| Crystal | Symmetry | Theory | Magnetic moment [μB per atom] |
|---|---|---|---|
| CdCu<sub>2</sub>O<sub>4</sub>Pt | C2/m | r²SCAN+rVV10 | 0.00 |
| AgZn3 | Pnma | DFT-r2SCAN | 0.00 |